First-principles data

Formula & Space group & System & Theory & Remark & Ionization potential [eV] \\
\hline
ordered SiTe0.5Se1.5(40-1) surface & #8 & outermost layer Se, subsurface Se, from the bulk band edges & r²SCAN+rVV10 & - & 5.81 \\
HoTeO3Cl(010) surface & #62 & outermost layer O, subsurface HoTeOCl, from the bulk band edges & DFT (r2SCAN) & 4f levels left out & 7.60 \\
V2NiTe2O10(101) surface & #2 & outermost layer half a plane of Te, subsurface O, from the bulk band edges & hybrid DFT (HSE06) & - & 7.43 \\
La2S3O12(001) surface & #15 & outermost layer half a plane of O, subsurface O, from the bulk band edges & DFT (r2SCAN) & - & 7.67 \\
SnAgLa3S7(11-20) surface & #173 & outermost layer half a plane of Ag2Sn2S2, subsurface 2 S, from the bulk band edges & hybrid DFT (HSE06) & - & 6.09 \\
Ba2GeTe2S2(001) surface & #11 & outermost layer Ba, subsurface Te and 2 S, from the bulk band edges & r²SCAN+rVV10 & - & 3.70 \\
VSnMnF6(10-10) surface & #163 & outermost layer Mn (out of MnV), subsurface half a plane of F, half a plane of F, V (out of MnV) and Sn2F4, from the bulk band edges & r²SCAN+U & - & 4.46 \\
NbCoSr2O6(100) surface & #225 & outermost layer Sr2O2, subsurface CoNbO4, from the bulk band edges & hybrid DFT (HSE06) & - & 4.85 \\
Ag3N5O6(110) surface & #36 & outermost layer Ag, subsurface O, from the bulk band edges & hybrid DFT (HSE06) & - & 6.48 \\
Al2InN3(310) surface & #36 & outermost layer InAlN2, subsurface Al, from the bulk band edges & DFT (r2SCAN) & - & 5.99 \\
TiAgF6(10-1) surface & #2 & outermost layer half a plane of Ag, subsurface F, from the bulk band edges & hybrid DFT (HSE06) & - & 10.10 \\
V2FeAg3O8(001) surface & #15 & outermost layer half a plane of Ag, subsurface O, from the bulk band edges & r²SCAN+U & - & 5.80 \\